Q: What does LDA give for the (110) surface of Ti3Fe2Ga in P4/mmm (8.2 Å film)?
A: The work function φ is 4.52 eV.

Task: estimate the GGA-PBEsol result for the (010) face of Co<sub>2</sub>AgCu<sub>2</sub>Al<sub>5</sub> in #8 (4.0 Å thick film).
Answer: work function φ 4.47 eV

Q: What does LDA give for the (100) surface plane of tetragonal Cs2IrCl4Br2 in I4/mmm (film thickness 7.4 Å)?
A: The work function φ is 6.13 eV.

Task: estimate the GGA-PBEsol result for the (101) face of MnFe<sub>4</sub>Ni<sub>5</sub> in #83 (8.9 Å thick film).
Answer: work function φ 4.29 eV